First-principles data

At the r2SCAN+SOC level, GaHTe (Cm) shows a hole-band spin splitting of 0.00 meV, a valence-band spin-splitting coefficient α of 0.06 eV Å and a magnitude of the conduction-band spin splitting of 2 meV.
According to r2SCAN+SOC, K₂ScSbTe₄ (P2/m) has a hole-band spin splitting of 0.00 meV, a valence-band spin-splitting coefficient α of 0.00 eV Å, a magnitude of the conduction-band spin splitting of 0.00 meV and a k-linear conduction-band spin-splitting coefficient of 0.00 eV Å.